Simulation summary

Task: estimate the r2SCAN result for Al3Ni2MgLa2 (space group Cm, #8).
Answer: unscreened plasma energy of free electrons 3.34 eV, least unscreened plasma energy over polarisations 2.56 eV, lowest plasmon 13.10 eV, plasmonic quality −ε1/ε2 at 633 nm 0.04, sunlight absorbed by an opaque piece 41 % and daylight through a 10 nm film 23 %

Q: What does r2SCAN give for Y8As3NSe4 (space group R-3m, #166)?
A: The electrons per atom (filled shells, N 2p) is 4.2, the band centre from the Fermi level (filled shells, N 2p) is -3.72 eV, the electrons per atom (filled shells, Se 4p) is 4.7 and the band centre from the Fermi level (filled shells, Se 4p) is -4.67 eV.